First-principles data

## PdV2 (Fd-3m, #227)
PBEsol results
remark: doubtful
ρ(300 K): 67.6 μΩ-cm

## Ca4YScS6 (C2/m)
PBEsol results
remark: without LO-TO splitting
highest Γ-point phonon frequency: 303 cm-1